Fe3NiP4 (space group Pm), element: Fe; r²SCAN, calibrated; ⁵⁷Fe isomer shift: 0.29 mm/s